Q: What does r²SCAN+rVV10 give for rhombohedral Al2O3(01-12) deposited on orthorhombic NiSi(001) (remark: this method missed its lab check)?
A: The film-normal component of the film material's bulk static dielectric tensor is 9.78 and the optical permittivity ε_opt of the film material (bulk crystal, along the film normal) is 3.11.

Q: What does r²SCAN give for Hf2Ni on top of Si(001)?
A: The interfacial energy per unit area (γ_int) is -0.22 J/m2.